Computed values

- Mo in #229, compressive loading in the [110] direction, uniaxial stress state: RPBE compressive Cauchy stress at a compressive strain of 11% 29.2 GPa, compressive Cauchy stress at a compressive strain of 12% 29.4 GPa, compressive Cauchy stress at a compressive strain of 13% 28.7 GPa, compressive Cauchy stress at a compressive strain of 14% 25.6 GPa
- porous organosilicate glass (SiCOH) with two methyl groups to three Si (modelled as Si27C18O45H54), reaction Si-O + HCl → Si-Cl + H-O of one molecule with one Si-O bond, at one 1.63 Å bond picked for a low transition state, with the attacked Si bonded to 3 O and 1 C, and the leaving O to 2 Si at an angle of 144° to the bond: r2SCAN+rVV10 (remark: the glass is a bond-switching model) ZPVE contribution to the reactant-complex energy (w.r.t. the infinitely separated molecule and glass) 0.06 eV, reaction-energy zero-point correction ΔZPE (free gas and pristine glass as reference) 0.12 eV
- bare Ru(0001) versus amorphous Al2O3 with 7.2 OH per nm², initial uptake of bis(ethylcyclopentadienyl)ruthenium after the inhibitor (dimethylamino)trimethylsilane (100 Pa; a layer with a one-molecule gap in each cell wherever it stays), precursor at 10 Pa: transition-state theory on optB88-vdW//r2SCAN+rVV10 (no better than guessing on published processes) (remark: r2SCAN+rVV10 missed its lab check on sticking probabilities; first steps on ideal surfaces, not a film's selectivity; one patch of a glass that a learned potential made; the slab has a lower form; this approach missed its lab check on selectivity; uptake on Ru(0001) may be too high) lg of the substrate-to-substrate uptake rate ratio, Ru(0001) divided by Al2O3, T = 150 °C 25.6
- gaseous Ir(CO)(NO), name: carbonyl(nitrosyl)iridium: ωB97X-D3(BJ) net Hirshfeld charge on the Ir atom 0.09 e, sum of Hirshfeld atomic charges over the CO ligand -0.04 e, Hirshfeld charge on the nitrosyl ligand -0.04 e
- monoclinic Ga2O3, substitutional C impurity at the O site (C(O)), 3-fold Ga-coordinated O site, mean distance 1.91 Å, total magnetic moment 0 μB for q = +2 and 1 μB for q = +1, metastable configuration for q = +1: HISS (remark: one charge is never the lowest (negative U); this method missed its lab check) double donor level (2+/+) above Ev 3.47 eV, double donor level (2+/+) below Ec 1.92 eV
- water interstitial (H2O or 2 OH) in amorphous In-Ga-Zn oxide of atomic ratio In:Ga:Zn = 3:2:1, at a site beside a void where it rests at charge 0 as two hydroxyls, with O bonded to Zn at 2.08 Å, In at 2.13 Å, In at 2.25 Å, and O bonded to In at 2.13 Å, In at 2.46 Å, Fermi level at the conduction band minimum, against water vapour: HISS (remark: a learned potential made the glass; not checked against measurements, and a related check on crystals missed; without dispersion; one site in one model) E^f (q = 0) -0.33 eV
- clean NiAl(110) surface, surface Al atom (bonded to 6 Ni and 2 Al, and to C and Al of the adsorbate; 0.3 Å above the adsorbate-free surface's top heavy atom) beside intact adsorbed AlEt3, coverage = 1.08/nm2: PBEsol ΔSCF on r2SCAN+rVV10 geometries (remark: its lab check passed, but had no case like this) Al 2p3/2 CLS relative to the substrate component 0.20 eV
- GaN in #186, wurtzite phase, under uniaxial compressive stress in the [2-1-10] direction: r²SCAN minimum phonon frequency over q-points commensurate with a small supercell at a compressive strain of 10% (excluding acoustic modes at Γ, imaginary given as negative) 2.84 THz, minimum phonon frequency over q-points commensurate with a small supercell at a compressive strain of 14% (excluding acoustic modes at Γ, imaginary given as negative) 2.63 THz